Computed values

Q: What does r2SCAN give for monoclinic B8 Cr1 W1 (space group C2/m, monoclinic)?
A: The density of states within about 0.2 eV of the Fermi level is 0.107 states/eV per atom.